DFT results

Q: What does r2SCAN give for a dilute Cu solute in Ti3WC4 (Pm-3m)?
A: The enthalpy of solution of Cu is 2.63 eV, the enthalpy of solution of Cu at saturation is 2.63 eV, the misfit volume of Cu is 9.3 Å^3 and the heat of solution at saturation minus that from the element is 0.00 eV.

Task: estimate the r2SCAN result for an isolated Cu impurity in ScTi4N4 (P2/c, No. 13).
Answer: enthalpy of solution of Cu 2.64 eV, enthalpy of solution of Cu at saturation 2.72 eV, misfit volume of Cu 9.8 Å^3 and heat of solution at saturation minus that from the element 0.07 eV

Q: What does r2SCAN give for a dilute Cu solute in Hf2BC (Cmcm)?
A: The enthalpy of solution of Cu is 0.73 eV, the enthalpy of solution of Cu at saturation is 1.07 eV, the misfit volume of Cu is 8.0 Å^3 and the heat of solution at saturation minus that from the element is 0.34 eV.

Q: What does r2SCAN give for an isolated Cu impurity in Ta2V2C3 (C2/m, No. 12)?
A: The enthalpy of solution of Cu is 2.36 eV, the enthalpy of solution of Cu at saturation is 2.36 eV, the misfit volume of Cu is 0.9 Å^3 and the heat of solution at saturation minus that from the element is 0.00 eV.

Task: estimate the r2SCAN result for an isolated Cu impurity in η-Ti3N2.
Answer: enthalpy of solution of Cu 2.44 eV, enthalpy of solution of Cu at saturation 2.46 eV, misfit volume of Cu -0.5 Å^3 and heat of solution at saturation minus that from the element 0.02 eV

Task: estimate the r2SCAN result for an isolated Cu impurity in Ta4C3N (Pm-3m, No. 221).
Answer: enthalpy of solution of Cu 1.36 eV, enthalpy of solution of Cu at saturation 1.36 eV, misfit volume of Cu -0.8 Å^3 and heat of solution at saturation minus that from the element 0.00 eV

Q: What does r2SCAN give for an isolated Cu impurity in ScTi5N4 (P-1, No. 2)?
A: The enthalpy of solution of Cu is 2.93 eV, the enthalpy of solution of Cu at saturation is 3.01 eV, the misfit volume of Cu is 0.1 Å^3 and the heat of solution at saturation minus that from the element is 0.07 eV.

Q: What does r2SCAN give for an isolated Cu impurity in W2Si (I4/mcm, No. 140)?
A: The enthalpy of solution of Cu is 0.60 eV, the enthalpy of solution of Cu at saturation is 0.60 eV, the misfit volume of Cu is 0.2 Å^3 and the heat of solution at saturation minus that from the element is 0.00 eV.

Q: What does r2SCAN give for an isolated Cu impurity in VFe3B4 (P21/m, No. 11)?
A: The enthalpy of solution of Cu is 0.99 eV, the enthalpy of solution of Cu at saturation is 0.99 eV, the misfit volume of Cu is -1.1 Å^3 and the heat of solution at saturation minus that from the element is 0.00 eV.

Task: estimate the r2SCAN result for an isolated Cu impurity in Zr3Ge (P42/n, No. 86).
Answer: enthalpy of solution of Cu 0.07 eV, enthalpy of solution of Cu at saturation 0.46 eV, misfit volume of Cu -2.4 Å^3 and heat of solution at saturation minus that from the element 0.38 eV

Task: estimate the r2SCAN result for an isolated Cu impurity in WMo2B3 (Cmcm, No. 63).
Answer: enthalpy of solution of Cu 0.92 eV, enthalpy of solution of Cu at saturation 0.92 eV, misfit volume of Cu -2.0 Å^3 and heat of solution at saturation minus that from the element 0.00 eV

Task: estimate the r2SCAN result for a dilute Cu solute in Hf4NbC4N (Imm2).
Answer: enthalpy of solution of Cu 2.89 eV, enthalpy of solution of Cu at saturation 2.89 eV, misfit volume of Cu -0.8 Å^3 and heat of solution at saturation minus that from the element 0.00 eV

Q: What does r2SCAN give for an isolated Cu impurity in Ti3TaNbC4N (Cm, No. 8)?
A: The enthalpy of solution of Cu is 2.99 eV, the enthalpy of solution of Cu at saturation is 2.99 eV, the misfit volume of Cu is 0.8 Å^3 and the heat of solution at saturation minus that from the element is 0.00 eV.

Q: What does r2SCAN give for an isolated Cu impurity in dicobalt carbide (Co2C) (Pnnm, No. 58)?
A: The enthalpy of solution of Cu is 0.45 eV, the enthalpy of solution of Cu at saturation is 0.45 eV, the misfit volume of Cu is 1.2 Å^3 and the heat of solution at saturation minus that from the element is 0.00 eV.

Q: What does r2SCAN give for an isolated Cu impurity in Co3Ir2 (C2/m, No. 12)?
A: The enthalpy of solution of Cu is 0.11 eV, the enthalpy of solution of Cu at saturation is 0.11 eV, the misfit volume of Cu is -2.9 Å^3 and the heat of solution at saturation minus that from the element is 0.00 eV.

Q: What does r2SCAN give for an isolated Cu impurity in HfGe (Pnma, No. 62)?
A: The enthalpy of solution of Cu is 0.35 eV, the enthalpy of solution of Cu at saturation is 0.62 eV, the misfit volume of Cu is -2.2 Å^3 and the Cu–vacancy binding energy is -0.03 eV.

Q: What does r2SCAN give for an isolated Cu impurity in Hf2TaNbC4 (P2/m, No. 10)?
A: The enthalpy of solution of Cu is 3.11 eV, the enthalpy of solution of Cu at saturation is 3.11 eV, the misfit volume of Cu is 8.8 Å^3 and the heat of solution at saturation minus that from the element is 0.00 eV.

Task: estimate the r2SCAN result for an isolated Cu impurity in RbNa2 (P63/mmc, No. 194).
Answer: enthalpy of solution of Cu 1.49 eV, enthalpy of solution of Cu at saturation 1.49 eV, misfit volume of Cu -60.8 Å^3 and heat of solution at saturation minus that from the element 0.00 eV

Q: What does PBEsol give for an isolated Cu impurity in Ti7C6 (R-3, No. 148)?
A: The enthalpy of solution of Cu is 2.85 eV, the enthalpy of solution of Cu at saturation is 2.86 eV, the misfit volume of Cu is 8.9 Å^3 and the heat of solution at saturation minus that from the element is 0.01 eV.

Task: estimate the r2SCAN result for an isolated Cu impurity in VCrFeCo3 (P3m1, No. 156).
Answer: enthalpy of solution of Cu 0.35 eV, enthalpy of solution of Cu at saturation 0.35 eV, misfit volume of Cu -2.1 Å^3 and heat of solution at saturation minus that from the element 0.00 eV

Task: estimate the r2SCAN result for an isolated Cu impurity in Hf2Ti4N5 (C2/m, No. 12).
Answer: enthalpy of solution of Cu 2.43 eV, enthalpy of solution of Cu at saturation 2.52 eV, misfit volume of Cu 9.6 Å^3 and heat of solution at saturation minus that from the element 0.09 eV

Q: What does r2SCAN give for an isolated Cu impurity in FeB3 (C2/m, No. 12)?
A: The enthalpy of solution of Cu is 1.71 eV, the enthalpy of solution of Cu at saturation is 1.71 eV, the misfit volume of Cu is 4.6 Å^3 and the heat of solution at saturation minus that from the element is 0.00 eV.

Task: estimate the r2SCAN result for an isolated Cu impurity in Zr2NbC3 (P63/mmc, No. 194).
Answer: enthalpy of solution of Cu 2.14 eV, enthalpy of solution of Cu at saturation 2.14 eV, misfit volume of Cu 10.2 Å^3 and heat of solution at saturation minus that from the element 0.00 eV

Q: What does r2SCAN give for an isolated Cu impurity in AlB2-type tantalum diboride (P6/mmm, No. 191)?
A: The enthalpy of solution of Cu is 0.50 eV, the enthalpy of solution of Cu at saturation is 0.50 eV, the misfit volume of Cu is 7.6 Å^3 and the heat of solution at saturation minus that from the element is 0.00 eV.